First-principles data

HSE06 on r2SCAN+rVV10 geometries gives a slab model of the monoclinic Hf₀.₅Zr₀.₅O₂ (010) surface (P21/c, free-standing, 6 cation layers) (Hf and Zr in alternate planes, with 2 HF taken up on each face per 27 Å² cell) (remark: this method missed its lab check; sensitive to the arrangement of H; the k-mesh can miss a band edge) an IP (bulk VBM, average of both sides) of 8.36 eV.